Computed values

zircon (ZrSiO4), complex of aluminum on the silicon site and nitrogen on the oxygen site, charge +3, spin 1/2, about C1 symmetry, nucleus: N with 1 O at 1.16 Å, part of the defect and with the most spin by r²SCAN on HSE06 geometries (remark: in a test radical the isotropic part was over 25% off the all-electron value) → isotropic ¹⁴N hyperfine coupling a 34.8 MHz, axial ¹⁴N hyperfine coupling b (A∥ = a + 2b) 42.4 MHz
Cl/Si0.5Ge0.5(100)-(2×1) at a coverage of 1 Cl per dimer atom, one impact of a neutral 5 eV H atom, 0° incidence, line of flight 0.53 Å from Cl located 2.0 Å above the top and 1.22 Å from Ge located at the top, surface temperature 0 K, at the frame of greatest force on the projectile by r2SCAN (remark: not checked against measurements; one trajectory, not a mean) → potential energy (relative to the slab at rest and the projectile far away) 3.41 eV
an extra W atom in amorphous SiOₓ with x = 1.5, Fermi level at mid-gap by HSE06 on r²SCAN geometries (remark: not checked against measurements; the glass is a bond-switching model; no lower charge was tried) → most stable charge state 0.00 e
ordered Hf0.5Zr0.5O2 (No. 7), complex of scandium on the hafnium site and yttrium on the zirconium site, polar orthorhombic phase, Hf and Zr in alternate (001) planes, charge -1, spin 1/2, about C1 symmetry, nucleus: O with 1 Hf at 2.04 Å, 1 Sc at 2.16 Å and 1 Zr at 2.16 Å, 2.73 Å from the atom with the most spin by HSE06 (remark: this charge is never the stable one; the sign means little, as η is near 1) → quadrupole coupling eQVzz/h of ¹⁷O 0.81 MHz, field-gradient asymmetry η 1
a-InGaZnO (In:Ga:Zn = 2:1:3), O atom (bonded to 2 In and 2 Zn; 2.82 Å from the defect) at an O vacancy holding two H (charge +2; as one H on metal and a hydroxyl; the missing O was bonded to 4 In; nearest metals In at 2.2 Å, In at 2.2 Å, In at 2.5 Å, Zn at 3.0 Å and In at 3.1 Å) by HSE06 on r²SCAN geometries (remark: such values missed their lab check; a learned potential made the glass; includes a lasting rearrangement of the glass) → quadrupole coupling C_Q of ¹⁷O 2.80 MHz
amorphous In-Ga-Zn oxide (In:Ga:Zn = 10:1:1), In atom (neighbours O at 2.06, 2.16, 2.19 and 2.25 Å; H at 1.76 Å; nearest metal Zn at 3.12 Å; 1.76 Å from the defect) at interstitial H (charge -1; as H on metal; nearest metals In at 1.8 Å, In at 2.8 Å, Zn at 2.9 Å, Ga at 3.2 Å and In at 3.2 Å) by r²SCAN ΔSCF (remark: not checked against measurements; a learned potential made the glass; usually not the lowest form at this charge; includes a lasting rearrangement of the glass; without the cell's charged background, about 0.2 eV higher per unit of positive charge) → core-level In 3d binding-energy shift (relative to its element's mean in the defect-free film) 0.05 eV
hydroxylated (0001) surface of hexagonal La2O3 with 10.0 OH groups per nm², reaction OH* + H2S → SH* + H2O (surface group's replacement), 1.20 nm² surface cell by r²SCAN+rVV10 (remark: not checked against measurements) → adsorption energy before reaction (negative if bound) -0.48 eV
clean W(110), reaction Me* + H* → CH4 (ligand's removal by adsorbed hydrogen; following CH4 → Me* + H*), 1.13 nm² surface cell by transition-state theory on r²SCAN+rVV10 (remark: not checked against measurements) → log10 of the rate constant of crossing the barrier in s⁻¹ (from an intermediate, 100 °C) -10.4, log10 of the rate constant of crossing the barrier in s⁻¹ (from an intermediate, 200 °C) -5.1, log10 of the rate constant of crossing the barrier in s⁻¹ (from an intermediate, 300 °C) -1.6, log10 of the rate constant of crossing the barrier in s⁻¹ (from an intermediate, 400 °C) 0.8